DFT results

orthorhombic Sn₄SrBa₃O₁₂ (Pmmm, #47); r²SCAN; splitting of the top two valence bands: 0.00 eV
monoclinic SnHfCa₂N₄ (P2/m, #10); r²SCAN; splitting of the top two valence bands: 0.00 eV
MgGa2GeN4 (I-42m); r²SCAN; splitting of the top two valence bands: 0.00 eV
hilgardite (Ca₂B₅O₉Cl·H₂O) (Cc, #9); r²SCAN; splitting of the top two valence bands: 0.00 eV
K2TlVO4 (Pmmn); r²SCAN; splitting of the top two valence bands: 0.00 eV
orthorhombic Li₂CsCl₂F (Cmcm, #63); r2SCAN+rVV10; splitting of the top two valence bands: 0.00 eV
tetragonal AgSrTeF (P4/nmm, #129); r²SCAN; splitting of the top two valence bands: 0.00 eV
orthorhombic Li₄SiSe₄ (Cmcm, #63); r²SCAN; splitting of the top two valence bands: 0.11 eV
BiSiTe3 (P-31m); r2SCAN+rVV10; splitting of the top two valence bands: 0.53 eV
monoclinic MoBiO₄Cl (C2/m, #12); r²SCAN; splitting of the top two valence bands: 0.10 eV
trigonal IrMgAgF₆ (P3̄1c, #163); r²SCAN; splitting of the top two valence bands: 0.00 eV
orthorhombic ZnCaOS (Pnma, #62); r²SCAN; splitting of the top two valence bands: 0.13 eV